{"formula": "Co3Pt4Ni", "sg": "I4/mmm", "xc": "DFT-PBEsol", "transverse speed of sound in a polycrystal [km/s]": 2.724, "elastic Debye temperature [K]": 385.6}
{"formula": "TaRhCu3Ni", "sg": "R3m", "xc": "DFT-r2SCAN", "transverse speed of sound in a polycrystal [km/s]": 2.841, "elastic Debye temperature [K]": 409.0}